Calculated properties

- CuIrLa₂ in #123: DFT (r2SCAN) mean Bader basin volume (La) 21.8 Å³, mean Bader basin volume (Ir) 27.5 Å³, mean Bader basin volume (Cu) 24.1 Å³